DFT results

NbSnPtSe4S2, two-dimensional structure
functional: DFT (PBEsol)
remark: doubtful
mean density of states in a window of roughly ±0.4 eV centred on E_F: 0.385 states/eV per atom